| Compound | Symmetry | Theory | ΔE(VB1–VB2) [eV] |
|---|---|---|---|
| AgHg2BS4 | Pmn21 | DFT (r2SCAN) | 0.00 |